First-principles data

Calculations on a neutral Vac_Sn center (site 1 of 5) in triclinic AuCu5Sn5Bi [P1, #1] (24-atom cell) with r2SCAN yield an average outward breathing displacement of the defect's nearest neighbours of 0.047 Å and a maximum host-atom displacement Δr_max of 0.193 Å. Calculations on a neutral Mo vacancy (site 4 of 4) in Mo15Co [Pm-3m] (32-atom cell) with PBEsol yield an average outward breathing displacement of the defect's nearest neighbours of -0.011 Å and a maximum host-atom displacement Δr_max of 0.069 Å.